DFT results

HSE06 run on wurtzite AlN [P63mc], Ir on Al's site, charge 0, spin 1, about C3v symmetry finished: combined contribution of all aluminum atoms to the net spin magnetisation = 0.14 electrons, combined contribution of all iridium atoms to the net spin magnetisation = 1.23 electrons, combined contribution of all nitrogen atoms to the net spin magnetisation = 0.63 electrons
HSE06 run on theta-aluminum(III) oxide, pair made of a vacancy on the O sublattice and Al-site Ga, spin-1/2 center with net charge -1 and roughly C1 symmetry, on the aluminum site surrounded by 4 O at 1.77 Å on average and the oxygen site surrounded by 3 Al at 1.79 Å on average finished: combined contribution of all aluminum atoms to the net spin magnetisation = 0.51 electrons, combined contribution of all gallium atoms to the net spin magnetisation = 0.17 electrons, combined contribution of all oxygen atoms to the net spin magnetisation = 0.33 electrons